Tl2MnCoCl6 (P-3m1, #164) / DFT-PBE / net spin moment: 0.79 μB/atom
BaSrMn2O6 (P4/mmm) / DFT-PBEsol (remark: not the ground state) / net spin moment: 0.60 μB/atom
NaMn2InTe4 (I-42m, #121), uniaxially strained by +4.5% along [110] / DFT-PBE / net spin moment: 0.00 μB/atom
RhCo (Pm-3m, #221) / DFT (LDA) (remark: not the ground state) / net spin moment: 1.11 μB/atom